formula; case; functional; remark; atomic binding energy to the surface, referenced to the atom in vacuum (positive if bound) [eV]
single Mn_ad on Mo(110) + 0.5 ML O (2×1 adlayer in 3-fold hollows); reactive adsorption included; r2SCAN+rVV10; "this method missed its lab check; it reacts with the surface, and a lower structure may well be missing"; 2.74
single Ti adatom on bare rutile TiO2(110); prior to any reaction with the substrate; rev-vdW-DF2; "the same calculation in r2SCAN+rVV10 missed its lab check; the intact adatom is only metastable; depends on the slab's thickness"; 5.77